Computed values

r2SCAN meta-GGA predicts that tetragonal ZnCa₂Ba [I4/mmm, #139] has an ε″ (interband, 0.5 eV) of 82, an ε″ (interband, 0.75 eV) of 36, an ε″ (interband, 1 eV) of 30, an ε″ (interband, 1.25 eV) of 21, an ε″ (interband, 1.5 eV) of 18 and an ε″ (interband, 2 eV) of 6.8.
r2SCAN meta-GGA predicts that triclinic Au₂Ag₂Pd₅ [P-1, #2] has an ε″ (interband, 0.5 eV) of 73, an ε″ (interband, 0.75 eV) of 50, an ε″ (interband, 1 eV) of 38, an ε″ (interband, 1.25 eV) of 29, an ε″ (interband, 1.5 eV) of 24 and an ε″ (interband, 2 eV) of 17.
r2SCAN meta-GGA predicts that rhombohedral InPtRh₂Sc₄ [R-3m, #166] has an ε″ (interband, 3 eV) of 9.9 and an ε″ (interband, 5 eV) of 11.
r2SCAN meta-GGA gives Sr2Mg4Au3Zn [P-4m2] an ε″ (interband, 0.5 eV) of 89, an ε″ (interband, 0.75 eV) of 63, an ε″ (interband, 1 eV) of 42, an ε″ (interband, 1.25 eV) of 27, an ε″ (interband, 1.5 eV) of 16 and an ε″ (interband, 2 eV) of 11.
r2SCAN meta-GGA predicts that Hf5VSb2 [I4/mcm] has an ε″ (interband, 3 eV) of 16 and an ε″ (interband, 5 eV) of 9.8.
r2SCAN meta-GGA predicts that YFe6Sn6 [P6/mmm] has an ε″ (interband, 0.5 eV) of 41, an ε″ (interband, 0.75 eV) of 46, an ε″ (interband, 1 eV) of 34, an ε″ (interband, 1.25 eV) of 30, an ε″ (interband, 1.5 eV) of 26 and an ε″ (interband, 2 eV) of 23.
r2SCAN meta-GGA gives tetragonal CuIr₃Rh₁₂ [P4/mmm, #123] an ε″ (interband, 3 eV) of 16 and an ε″ (interband, 5 eV) of 4.2.
r2SCAN meta-GGA gives PtAu5Zn6 [Immm] an ε″ (interband, 3 eV) of 11 and an ε″ (interband, 5 eV) of 4.7.
r2SCAN meta-GGA gives orthorhombic Cu₃PtY₂ [Pmm2, #25] an ε″ (interband, 3 eV) of 12 and an ε″ (interband, 5 eV) of 5.4.
r2SCAN meta-GGA predicts that Sc5Rh4In [P4/mmm] has an ε″ (interband, 3 eV) of 8.7 and an ε″ (interband, 5 eV) of 13.
r2SCAN meta-GGA gives orthorhombic Bi₂Pd₈P [Immm, #71] an ε″ (interband, 0.5 eV) of 49, an ε″ (interband, 0.75 eV) of 41, an ε″ (interband, 1 eV) of 33, an ε″ (interband, 1.25 eV) of 29, an ε″ (interband, 1.5 eV) of 27 and an ε″ (interband, 2 eV) of 18.
r2SCAN meta-GGA gives tetragonal In₂PtPdLa [P4/nmm, #129] an ε″ (interband, 3 eV) of 9.1 and an ε″ (interband, 5 eV) of 5.9.
r2SCAN meta-GGA predicts that orthorhombic In₉Pd₂Ca₃ [Immm, #71] has an ε″ (interband, 0.5 eV) of 38, an ε″ (interband, 0.75 eV) of 41, an ε″ (interband, 1 eV) of 35, an ε″ (interband, 1.25 eV) of 48, an ε″ (interband, 1.5 eV) of 34 and an ε″ (interband, 2 eV) of 21.
r²SCAN+rVV10 predicts that rhombohedral Bi₃Sb [R3m, #160] has an ε″ (interband, 0.5 eV) of 105, an ε″ (interband, 0.75 eV) of 74, an ε″ (interband, 1 eV) of 69, an ε″ (interband, 1.25 eV) of 68, an ε″ (interband, 1.5 eV) of 62 and an ε″ (interband, 2 eV) of 49.
r2SCAN meta-GGA gives ZrRhPdGa [I-4m2] an ε″ (interband, 0.5 eV) of 60, an ε″ (interband, 0.75 eV) of 32, an ε″ (interband, 1 eV) of 24, an ε″ (interband, 1.25 eV) of 25, an ε″ (interband, 1.5 eV) of 25 and an ε″ (interband, 2 eV) of 24.
r2SCAN meta-GGA predicts that La2AgGa7 [P4mm] has an ε″ (interband, 0.5 eV) of 74, an ε″ (interband, 0.75 eV) of 60, an ε″ (interband, 1 eV) of 54, an ε″ (interband, 1.25 eV) of 38, an ε″ (interband, 1.5 eV) of 33 and an ε″ (interband, 2 eV) of 26.
r2SCAN meta-GGA predicts that rhombohedral Ni₇Mg₃B₂ [R-3m, #166] has an ε″ (interband, 0.5 eV) of 81, an ε″ (interband, 0.75 eV) of 73, an ε″ (interband, 1 eV) of 60, an ε″ (interband, 1.25 eV) of 34, an ε″ (interband, 1.5 eV) of 29 and an ε″ (interband, 2 eV) of 16.
r2SCAN meta-GGA predicts that tetragonal FeBON [P4/nmm, #129] has an ε″ (interband, 0.5 eV) of 8.7, an ε″ (interband, 0.75 eV) of 8.0, an ε″ (interband, 1 eV) of 9.2, an ε″ (interband, 1.25 eV) of 11, an ε″ (interband, 1.5 eV) of 16 and an ε″ (interband, 2 eV) of 6.4.
r2SCAN meta-GGA predicts that TaNb6Mo5 [Cmmm] has an ε″ (interband, 0.5 eV) of 111, an ε″ (interband, 0.75 eV) of 46, an ε″ (interband, 1 eV) of 28, an ε″ (interband, 1.25 eV) of 25, an ε″ (interband, 1.5 eV) of 25 and an ε″ (interband, 2 eV) of 21.
r2SCAN meta-GGA predicts that monoclinic SnIn₃Au [C2/m, #12] has an ε″ (interband, 3 eV) of 9.3 and an ε″ (interband, 5 eV) of 2.3.
r2SCAN meta-GGA predicts that tetragonal Ca₂SrB₁₈ [P4/mmm, #123] has an ε″ (interband, 3 eV) of 6.7 and an ε″ (interband, 5 eV) of 8.0.
r2SCAN meta-GGA predicts that tetragonal AgYAs₂ [I4/mmm, #139] has an ε″ (interband, 3 eV) of 14 and an ε″ (interband, 5 eV) of 8.1.
r2SCAN meta-GGA gives monoclinic NiTi₂Sb [P2₁/m, #11] an ε″ (interband, 0.5 eV) of 74, an ε″ (interband, 0.75 eV) of 40, an ε″ (interband, 1 eV) of 28, an ε″ (interband, 1.25 eV) of 22, an ε″ (interband, 1.5 eV) of 22 and an ε″ (interband, 2 eV) of 21.
r2SCAN meta-GGA predicts that orthorhombic Ga₆Mg₅Sc [Immm, #71] has an ε″ (interband, 0.5 eV) of 115, an ε″ (interband, 0.75 eV) of 76, an ε″ (interband, 1 eV) of 56, an ε″ (interband, 1.25 eV) of 50, an ε″ (interband, 1.5 eV) of 36 and an ε″ (interband, 2 eV) of 20.
r2SCAN meta-GGA predicts that monoclinic Sc₄BBr₂Cl₃ [C2/m, #12] has an ε″ (interband, 3 eV) of 2.6 and an ε″ (interband, 5 eV) of 2.4.
r2SCAN meta-GGA predicts that tetragonal Tl₂Pd [I4/mcm, #140] has an ε″ (interband, 0.5 eV) of 67, an ε″ (interband, 0.75 eV) of 75, an ε″ (interband, 1 eV) of 65, an ε″ (interband, 1.25 eV) of 47, an ε″ (interband, 1.5 eV) of 37 and an ε″ (interband, 2 eV) of 16.
r2SCAN meta-GGA gives Ta2RuPd [P4/mmm] an ε″ (interband, 0.5 eV) of 58, an ε″ (interband, 0.75 eV) of 62, an ε″ (interband, 1 eV) of 45, an ε″ (interband, 1.25 eV) of 34, an ε″ (interband, 1.5 eV) of 31 and an ε″ (interband, 2 eV) of 27.
r2SCAN meta-GGA predicts that tetragonal Pt₁₄WNb [P4/mmm, #123] has an ε″ (interband, 0.5 eV) of 88, an ε″ (interband, 0.75 eV) of 72, an ε″ (interband, 1 eV) of 66, an ε″ (interband, 1.25 eV) of 80, an ε″ (interband, 1.5 eV) of 62 and an ε″ (interband, 2 eV) of 35.
r2SCAN meta-GGA predicts that orthorhombic Ir₂MgY₂ [Immm, #71] has an ε″ (interband, 0.5 eV) of 33, an ε″ (interband, 0.75 eV) of 38, an ε″ (interband, 1 eV) of 28, an ε″ (interband, 1.25 eV) of 21, an ε″ (interband, 1.5 eV) of 20 and an ε″ (interband, 2 eV) of 15.
r2SCAN meta-GGA predicts that LaY2ZrN4 [P2/m] has an ε″ (interband, 3 eV) of 4.4 and an ε″ (interband, 5 eV) of 4.7.
r2SCAN meta-GGA predicts that tetragonal Sn₂PtY [P4/nmm, #129] has an ε″ (interband, 0.5 eV) of 21, an ε″ (interband, 0.75 eV) of 13, an ε″ (interband, 1 eV) of 20, an ε″ (interband, 1.25 eV) of 19, an ε″ (interband, 1.5 eV) of 17 and an ε″ (interband, 2 eV) of 19.
r2SCAN meta-GGA predicts that orthorhombic IrRuFeV [Pmmm, #47] has an ε″ (interband, 3 eV) of 31 and an ε″ (interband, 5 eV) of 9.0.